We ran rev-vdW-DF2 on Mo(N(CH3)2)4 adsorbed on Mo(321) precovered with 5.4 CH3 per nm² (surface cell area 1.67 nm²) (remark: the layer rearranges into a higher form than its reference, and a lower one may exist; the search may have missed a lower arrangement of the layer) and found that its shortest bond from adsorbate Mo to surface Mo is 2.48 Å, its shortest bond from adsorbate N to surface Mo is 2.16 Å, its longest Mo-N bond length within the adsorbate is 2.25 Å and its longest C-N bond length within the adsorbate is 1.48 Å.